First-principles data

Ba2ErBiO6 (C2/m) by r2SCAN (remark: 4f levels left out) => energy above hull 0.0 meV/atom, density 7.92 g/cm³, formation energy with spin-orbit coupling -2.662 eV/atom
Hf$_2$SnP (P6$_3$/mmc) by r2SCAN => reflectance (450 nm) 48 %, reflectance (550 nm) 49 %, reflectance (633 nm) 50 %, reflectance (650 nm) 51 %
RbGdMnSe$_3$ (Cmcm) by r2SCAN => Curie Weiss temperature -152 K
Mg$_2$Ti$_3$O$_8$ (P6$_3$mc) by HSE06 => calculated least direct gap 4.51 eV, calculated band gap with spin-orbit coupling 4.39 eV